DFT results

revTPSS predicts that a neutral silicon antisite on the carbon site (next to 4 Si) in WSiC2 in #156 (32-atom cell, from the pure elements) (remark: doubtful: it includes the strain energy of another functional's geometry) has a formation energy E_f of 3.13 eV.

AM05 predicts that a neutral H interstitial in alpha-cristobalite SiO2 in P41212 (24-atom cell, Si-rich) (remark: doubtful: it includes the strain energy of another functional's geometry) has a formation energy E_f of 2.30 eV.

AM05 gives a neutral silicon antisite on the aluminum site in LaAlSi in #109 (30-atom cell, from the pure elements) (remark: doubtful: it includes the strain energy of another functional's geometry) a formation energy E_f of 0.09 eV.

PET-OMat-S (machine-learned potential) predicts that a neutral nitrogen interstitial in titanium monoaluminide (TiAl) in #187 (36-atom cell, Ti-rich) has a formation energy E_f of -1.63 eV.

MACE-MPA-0 (machine-learned potential) predicts that a neutral copper interstitial in tin ditelluride (SnTe2) in #141 (24-atom cell, Sn-rich) has a formation energy E_f of -0.28 eV.

MACE-MPA-0 (machine-learned potential) predicts that a neutral Ru vacancy in B20 RuGe in P213 (32-atom cell, Ge-rich) has a formation energy E_f of 0.32 eV.

DFT-PBE gives a neutral missing oxygen atom (next to 6 Sr) in BaSr2O3 in #164 (24-atom cell, from the pure elements) (remark: doubtful: it includes the strain energy of another functional's geometry) a formation energy E_f of 6.46 eV.

TPSS gives a neutral H interstitial in Ca2ZnN2 in I4/mmm (25-atom cell, from the pure elements) (remark: doubtful: it includes the strain energy of another functional's geometry) a formation energy E_f of 0.34 eV.

PET-OMAD-S (machine-learned potential) gives a neutral missing nitrogen atom (site 2 of 2) in Ta6CN2 in #149 (27-atom cell, from the pure elements) a formation energy E_f of 3.85 eV.

PET-OMat-S (machine-learned potential) gives a neutral missing silver atom (site 2 of 3) in Au3Ag5 in #187 (24-atom cell, Ag-rich) a formation energy E_f of 0.68 eV.

DFT-r2SCAN predicts that a neutral silicon antisite on the phosphorus site (site 1 of 3) in a sheet of silicon monophosphide (SiP) (36-atom cell, P-rich) has a formation energy E_f of 2.39 eV.

PET-OMAD-S (machine-learned potential) gives a neutral carbon interstitial in Pt4GeSi3 in #6 (32-atom cell, from the pure elements) a formation energy E_f of 3.23 eV.